Calculated properties

compound & symmetry & case & theory & remark & result \\
\hline
Mg3GaAlN4 & Cc & neutral Ga-on-Al antisite, 36-atom cell, from the pure elements & AM05 & doubtful: it includes the strain energy of another functional's geometry & energy of formation 1.8 eV \\
delta-NbNi$_3$ (001) & - & 13.5 Å film & PBEsol & - & near-Fermi-level density of states (DOS, window half-width ≈ 0.2 eV) 0.659 states/eV per atom \\
NiZnAs & P4/nmm & - & LDA & - & near-Fermi-level density of states (DOS, window half-width ≈ 0.4 eV) 0.464 states/eV per atom \\
Zr$_2$PtGa$_2$ (100) & P4/mbm, tetragonal & 9.7 Å film & r2SCAN & - & surface energy 2.0 J m⁻² \\